Calculated properties

Compound  Space group  Case  Functional  Density of states within about 0.4 eV of the Fermi level [states/eV per atom]
tetragonal Ca2MgPt7P3  I-4m2, no. 119  neutral magnesium self-interstitial, supercell of 26 atoms  DFT (r2SCAN)  0.291